DFT results

compound & space group & system & functional & remark & surface energy [J/m2] \\
\hline
Ga$_{5}$P$_{2}$Sb$_{3}$(010) surface & No. 44 & slab thickness = 10.3 Å & r²SCAN+D3(BJ)-ATM & - & 0.67 \\
HfNb6Mo2 & C2/m & (100) surface, 9.8 Å film & GGA-PBEsol & - & 3.03 \\
Pb$_{4}$SSe$_{3}$(100) surface & No. 11 & slab thickness = 8.6 Å & HSE06 & - & 0.23 \\
Y$_{5}$Sc$_{4}$Rh$_{4}$(101) surface & No. 87 & slab thickness = 11.8 Å & HSE06 & doubtful: it includes the strain energy of another functional's geometry & 1.08 \\
Zn$_{2}$GaPN$_{4}$(100) surface & No. 82 & slab thickness = 6.7 Å & GGA-PBEsol & doubtful: the cell's symmetry or starting geometry may have kept it from a lower structure & 2.91 \\
BaTiO3 & P21/m & (001) surface, 12.6 Å film & r²SCAN+rVV10+SOC & doubtful: it includes the strain energy of another functional's geometry & 0.47 \\
V$_{2}$CoPd(110) surface & No. 123 & slab thickness = 7.4 Å & WC & doubtful: it includes the strain energy of another functional's geometry & 2.66 \\
PtAg$_{5}$(10$\bar{1}$0) surface & No. 189 & slab thickness = 12.8 Å & GGA-PBEsol & - & 1.18 \\
PdNi$_{2}$Zn$_{3}$(110) surface & No. 123 & slab thickness = 3.9 Å & GAM & doubtful: it includes the strain energy of another functional's geometry & 1.43 \\
PbClBr & Pnma & (001) surface, 13.7 Å film & HISS & doubtful: it includes the strain energy of another functional's geometry & 0.12 \\
CoAu$_{2}$AgIn(11$\bar{2}$0) surface & No. 156 & slab thickness = 8.7 Å & HISS & doubtful: it includes the strain energy of another functional's geometry & 0.88 \\
double perovskite Sr$_{2}$InNbO$_{6}$(010) surface & No. 14 & slab thickness = 11.5 Å & HISS & doubtful: it includes the strain energy of another functional's geometry & 1.29 \\
Hf$_{2}$TaGe$_{2}$(100) surface & No. 127 & slab thickness = 10.3 Å & optB86b-vdW & doubtful: it includes the strain energy of another functional's geometry & 2.57 \\
HfTiNi2 & P21/m & (010) surface, 9.9 Å film & MS1 & doubtful: it includes the strain energy of another functional's geometry & 2.29 \\
LaCr$_{2}$P$_{2}$(101) surface & No. 139 & slab thickness = 3.6 Å & rMS-RPBEl & doubtful: it includes the strain energy of another functional's geometry & 1.42 \\
LaAu$_{2}$ZnGa(100) surface & No. 119 & slab thickness = 4.3 Å & r²SCAN & - & 1.13 \\
Y$_{2}$ScCu$_{3}$(101) surface & No. 123 & slab thickness = 15.9 Å & SOGGA & doubtful: it includes the strain energy of another functional's geometry & 1.65 \\
MgHf$_{2}$C(11$\bar{2}$0) surface & No. 160 & slab thickness = 6.5 Å & HSE06 & doubtful: it includes the strain energy of another functional's geometry & 2.06 \\
Au5Cu3 & P4/mmm & (110) surface, 6.0 Å film & MACE-MPA-0 (machine-learned potential) & - & 0.97 \\
Hf3Ti3Ge2Si & P-62m & (10-10) surface, 18.1 Å film & PET-OMat-S (machine-learned potential) & - & 2.01 \\
LaCu$_{2}$InO$_{4}$(11$\bar{2}$0) surface & No. 164 & slab thickness = 7.2 Å & r²SCAN & - & 0.62 \\
HfTi$_{2}$N$_{2}$(100) surface & No. 71 & slab thickness = 7.7 Å & MACE-MPA-0 (machine-learned potential) & - & 2.52 \\
CrNi$_{2}$(001) surface & No. 139 & slab thickness = 21.3 Å & GGA-PBEsol & - & 2.59 \\
PtPS & P213 & (001) surface, 5.8 Å film & TM & doubtful: it includes the strain energy of another functional's geometry & 0.37 \\